Ba3Sr2Pd (Immm), (100) surface, 8.7 Å film by PET-OMat-S (machine-learned potential) -> surface energy 0.32 J/m2
monoclinic Be2Mg4TeSe2S3 (Cm) by GGA-PBEsol -> volume 22.2 Å³/atom